First-principles data

hybrid DFT (HSE06) gives MoRhCo2 (P3m1, #156) a density of states within about 0.2 eV of the Fermi level of 0.456 states/eV per atom, a spin polarisation near the Fermi level of -3.08 % and a largest spin moment on one atom of 2.268 μB. DFT (LDA) predicts that the (110) surface of Zr6C3O2 (C2/m) (4.7 Å film) has a density of states within about 0.2 eV of the Fermi level of 0.790 states/eV per atom. HISS gives a (010)-oriented B2O3-II surface (4.6 Å film) an electron affinity of 0.72 eV. MACE-MPA-0 (machine-learned potential) predicts that WCoGe (P-62m) has a bulk modulus of 229 GPa. OFR2 gives a (001)-oriented Ba2ScO4 surface (I4/mmm, #139) (13.2 Å film) a density of states within about 0.2 eV of the Fermi level of 1.239 states/eV per atom. hybrid DFT (HSE06) predicts that a slab cut parallel to the (001) plane of AuBi (about 12 Å thick) has a work function of 4.50 eV. hybrid DFT (HSE06) predicts that a neutral antimony monovacancy in Zr4AlC2Sb (P-6m2, #187) (32-atom cell, from the pure elements) (remark: doubtful: it includes the strain energy of another functional's geometry) has a formation energy of 2.15 eV. DFT (r2SCAN) predicts that O substituting for N in VTi3C3N (R3m) (1 in 4) has a lattice constant a of 3.017 Å, a lattice constant c of 29.42 Å, a mean distance from the doped site to its 6 nearest neighbours of 2.202 Å and a change in volume per atom of 0.284 %. SOGGA gives a (010)-oriented eta-AuSn4 surface (Ccce, #68) (11.7 Å film) a work function of 4.00 eV. DFT (r2SCAN) predicts that the (11-20) surface of Pb3Sn2Se4Te (R3m) (8.6 Å film) has an ionization energy of 4.60 eV. hybrid DFT (HSE06) gives chlorine at the oxygen position (site 3 of 3) in CsNbP2O8 (C2/m, #12) (1 in 24) a theoretical widest gap near the Fermi level of 2.860 eV, a theoretical gap between filled and empty levels of 1.673 eV, a net spin moment of the cell of 1 μB and a largest spin moment on one atom of 0.533 μB. DD-RSH-CAM predicts that Li4Zn2SiGeS8 (C2) has an onset of strong absorption (10 per μm) of 5.158 eV, a reflectance at 589 nm of 13.80 %, a refractive index at 589 nm of 2.182, an extinction coefficient at 589 nm of 0.000, a refractive index at 193 nm of 3.265 and an extinction coefficient at 193 nm of 0.659. optB88-vdW gives a (100)-oriented Sc3SnO surface (P4/mbm, #127) (6.2 Å film) a density of states within about 0.2 eV of the Fermi level of 0.983 states/eV per atom. hybrid DFT (HSE06) gives selenium at the antimony position in CsSnSb (P3m1, #156) (1 in 9) (remark: doubtful: it includes the strain energy of another functional's geometry) a substitution energy of -0.02 eV. PBEsol+DMFT gives antiperovskite Mn4N (Pm-3m) a largest lasting moment of a d shell in the paramagnet of 3.860 μB and a largest instantaneous moment of a d shell of 3.951 μB. MVS gives a neutral Yb vacancy in Yb2Pd2In (P4/mbm) (40-atom cell) (remark: doubtful) a density of states within about 0.4 eV of the Fermi level of 0.417 states/eV per atom.